Computed values

* TaSe2 (R-3m, rhombohedral), +0.8% [1-100] uniaxial strain: HSE06+D3(BJ) density of states N(E) averaged over approximately E_F ± 0.2 eV 0.433 states/eV per atom, Fermi velocity averaged over the Fermi surface 6.176 10⁵ m/s
* HfO2 (P42/nmc, tetragonal), [110] axis strained by +1.6%, remaining dimensions unchanged: r2SCAN meta-GGA (remark: doubtful: two programs disagree under PBEsol) total energy per atom referenced to zero strain 4.185 meV atom⁻¹
* C12H14N4O2 (P21/c, monoclinic): HLE16 calculated E_g 3.23 eV
* KCN (R3m, rhombohedral), at 5 GPa: HSE06 hybrid DFT relative volume variation -16.98 %